* methylated amorphous SiO2 with 2.8 × 10¹⁴ Si-CH3/cm² and 1.4 × 10¹⁴ OH/cm² (SiOCH model), tris(acetylacetonato)ruthenium adsorbed on a full inhibitor layer of (dimethylamino)trimethylsilane (bound by SiMe3(NMe2) + H* → SiC3H9* + C2H7N; 0.7 per nm²), 1.45 nm² supercell: transition-state theory on rev-vdW-DF2//r2SCAN+rVV10 (remark: not checked against measurements; crowded by its periodic images; one patch of a glass that a learned potential made; the slab may have a lower form; with estimated vibrations) Arrhenius activation energy of molecular desorption at 250 °C 0.92 eV, decadic logarithm of the molecular desorption rate constant in s⁻¹ at 150 °C 8.3, decadic logarithm of the molecular desorption rate constant in s⁻¹ at 250 °C 10.4, decadic logarithm of the molecular desorption rate constant in s⁻¹ at 350 °C 11.8